crystal	space group	case	method	remark	result
hexagonal NaSrAs	P-62m	Va_Na^× defect, cell size N_atoms = 27	HSE06+D3(BJ)	-	calculated widest gap near the Fermi level 1.343 eV; calculated gap between filled and empty levels 0.206 eV; largest spin moment on one atom 0.112 μB
orthorhombic RuB2	-	Va_Ru^× defect, 24-atom supercell, B-rich conditions	rev-vdW-DF2	doubtful: it includes the strain energy of another functional's geometry	formation energy 3.13 eV
hexagonal CaPd5	P6/mmm	Au_Pd defect (8-fold site), substitution level 1/30	GGA-PBEsol	-	substitution energy -0.21 eV
Ti2GaAl	Pmmm	(110) surface, 6.9 Å film	GGA-PBE	-	density of states within about 0.2 eV of the Fermi level 1.146 states/eV per atom